DFT results

Task: estimate the GGA-PBEsol result for a (100) slab of YBiSe [P4/nmm] (film 10.6 angstroms in thickness).
Answer: surface energy 0.58 J/m²

Task: estimate the HSE12 result for a (110) slab of Hf₃In₄ [P4/mbm] (film 14.3 angstroms in thickness) (remark: doubtful: it includes the strain energy of another functional's geometry).
Answer: surface energy 1.14 J/m²